SCAN+rVV10 gives Sb_Sc in AlB2-type scandium diboride (space group P6/mmm, No. 191) (1 in 8) a density of states within about 0.4 eV of the Fermi level of 0.285 states/eV per atom.

DFT (PBEsol) gives V_Si^0 in Ca1 Co1 Ir1 Si2 (space group I-4m2, No. 119) (25-atom cell) a density of states within about 0.4 eV of the Fermi level of 0.547 states/eV per atom.

BEEF-vdW predicts that Ba1 Bi1 F2 Sr1 (space group I4mm, No. 107) has a density of states within about 0.4 eV of the Fermi level of 0.181 states/eV per atom.

HISS gives Pd_Y^0 (next to 6 In, 1 Pd and 7 Rh) in In2 Pd1 Rh3 Y2 (space group P3m1, No. 156) (32-atom cell) a density of states within about 0.4 eV of the Fermi level of 0.402 states/eV per atom.

rev-vdW-DF2 gives Mg_Pd^0 in Ag2 Mg4 Pd1 (space group R-3m, No. 166) (28-atom cell) a density of states within about 0.4 eV of the Fermi level of 0.328 states/eV per atom.

r2SCAN meta-GGA predicts that Fe1 Ga12 Y4 (space group Im-3m, No. 229) (remark: doubtful) has a density of states within about 0.4 eV of the Fermi level of 0.297 states/eV per atom and a spin polarisation near the Fermi level of -28.49 %.

HSE06 hybrid DFT gives V_Pd^0 in In2 Pd1 (space group I4/mcm, No. 140) (24-atom cell) a density of states within about 0.4 eV of the Fermi level of 0.367 states/eV per atom.

DFT (PBEsol) gives Ag1 Au1 In4 (space group P4/mmm, No. 123) a density of states within about 0.4 eV of the Fermi level of 0.336 states/eV per atom.

PBEsol+SOC gives Ba1 Ni2 Sb1 Sn1 (space group P4/nmm, No. 129) a density of states within about 0.4 eV of the Fermi level of 0.725 states/eV per atom.

r2SCAN+rVV10 predicts that a neutral C vacancy (next to 1 Cr, 1 Ta and 4 Zr) in CrZr2TaC4 (space group Cmmm) (32-atom cell) has a density of states within about 0.4 eV of the Fermi level of 0.233 states/eV per atom, a spin polarisation near the Fermi level of 20.28 %, a net spin moment of the cell of 9.692 μB and a largest spin moment on one atom of 2.450 μB.

r2SCAN meta-GGA gives Au substituting for Fe in L12 Ni3Fe (space group Pm-3m) (1 in 8) a density of states within about 0.4 eV of the Fermi level of 0.610 states/eV per atom, a spin polarisation near the Fermi level of -55.89 %, a net spin moment of the cell of 38.55 μB and a largest spin moment on one atom of 3.227 μB.

r2SCAN meta-GGA gives a neutral In vacancy (14-fold site) in SrMg4In8 (space group C2/m) (26-atom cell) a density of states within about 0.4 eV of the Fermi level of 0.392 states/eV per atom.

AM05 predicts that Ge2 Rh5 Si1 (space group Pbam, No. 55) has a density of states within about 0.4 eV of the Fermi level of 0.520 states/eV per atom.

r2SCAN+SOC gives Zn_Sn in Rh3 Sn1 (space group Pm-3m, No. 221) (11.1% Zn) a density of states within about 0.4 eV of the Fermi level of 0.995 states/eV per atom.

DFT (PBEsol) gives W_Mo in Mo3 O8 Zn2 (space group P63mc, No. 186) (1 in 6) (remark: doubtful: this method may have relaxed the cell to another structure than the given one) a density of states within about 0.4 eV of the Fermi level of 0.109 states/eV per atom.

HSE06 hybrid DFT gives V_Ba^0 in Ba2 Pd6 Sb1 Sn1 (space group C2/m, No. 12) (30-atom cell) a density of states within about 0.4 eV of the Fermi level of 0.347 states/eV per atom.

r2SCAN+rVV10 predicts that Co_Rh in Al7 Rh2 Ru5 (space group P2/m, No. 10) (1 in 4) has a density of states within about 0.4 eV of the Fermi level of 0.586 states/eV per atom.

DFT (PBEsol) gives Sn1 Ti1 V2 (space group P42/mmc, No. 131) a density of states within about 0.4 eV of the Fermi level of 1.377 states/eV per atom.

HISS gives O_i^0 in barium cuprate (space group P3121, No. 152) (36-atom cell) a density of states within about 0.4 eV of the Fermi level of 0.197 states/eV per atom.

GAM predicts that Si4 Ti1 V1 (space group C2/m, No. 12) has a density of states within about 0.4 eV of the Fermi level of 0.496 states/eV per atom.

r2SCAN+D3(BJ)-ATM+SOC gives As_S (site 2 of 7) in Hf2 Nb2 S7 Te1 (space group Cm, No. 8) (1 in 14) a density of states within about 0.4 eV of the Fermi level of 0.416 states/eV per atom.

r2SCAN meta-GGA predicts that V_Sc^0 (site 1 of 3) in Bi4 Sb1 Sc5 (space group Immm, No. 71) (30-atom cell) has a density of states within about 0.4 eV of the Fermi level of 0.292 states/eV per atom.

DFT-LDA gives Ag2 Cu1 Sn1 (space group Pmmn, No. 59) a density of states within about 0.4 eV of the Fermi level of 0.275 states/eV per atom.

HISS predicts that Mo2 Ta2 W3 (space group C2/m, No. 12) has a density of states within about 0.4 eV of the Fermi level of 0.419 states/eV per atom.

HSE06 hybrid DFT gives As1 La1 Pt1 (space group P63/mmc, No. 194) a density of states within about 0.4 eV of the Fermi level of 0.233 states/eV per atom.

AM05 gives Sb substituting for Cr in CrMnPd6 (space group P4/mmm) (1 in 4) a density of states within about 0.4 eV of the Fermi level of 1.106 states/eV per atom, a spin polarisation near the Fermi level of 31.77 %, a net spin moment of the cell of 26.12 μB and a largest spin moment on one atom of 3.884 μB.

r2SCAN meta-GGA predicts that VS (space group Pnma) has a density of states within about 0.4 eV of the Fermi level of 0.832 states/eV per atom.

DFT (PBEsol) gives Co3 Mo1 Nb3 (space group P6mm, No. 183) a density of states within about 0.4 eV of the Fermi level of 1.007 states/eV per atom, a shear modulus (Hill average) of 126.9 GPa, a Young's modulus (Hill average) of 323.8 GPa, a highest zone-centre vibration of the computed cell of 361.6 cm⁻¹, a Poisson's ratio (Hill average) of 0.276 and a longitudinal speed of sound in a polycrystal of 6.583 km/s.

rVV10 predicts that Ag3 Pd1 Sn2 Zr2 (space group Pn-3m, No. 224) has a density of states within about 0.4 eV of the Fermi level of 0.529 states/eV per atom.

HSE06 hybrid DFT predicts that Te8 Ti1 W1 Zr2 (space group C2/m, No. 12) has a density of states within about 0.4 eV of the Fermi level of 0.452 states/eV per atom.

r2SCAN meta-GGA predicts that Si_Pt in Cr3Si-type Ti3Pt (1 in 8) has a density of states within about 0.4 eV of the Fermi level of 1.111 states/eV per atom.

rVV10 predicts that Nb substituting for Ta in TaPtSe3Te (space group Cm) (25% Nb) has a density of states within about 0.4 eV of the Fermi level of 0.505 states/eV per atom.